Formula & Symmetry & Method & Density of states N(E) averaged over approximately E$_F$ ± 0.2 eV [states/eV per atom] \\
\hline
Al$_5$N$_2$P$_2$As & #160 & LDA & 0.058 \\